Calculated properties

Calculations on a restructured surface of fluorine-containing amorphous HfO<sub>2</sub> following uptake of 3.3 HF per nm² (1.20 nm² supercell) with HSE06//r2SCAN+rVV10 (remark: a rebuilt layer, which a real surface needn't reach; one patch of a glass that a learned potential made) yield a shift of the vacuum level from the unmodified surface (against the potential deep in the slab) of -0.43 eV.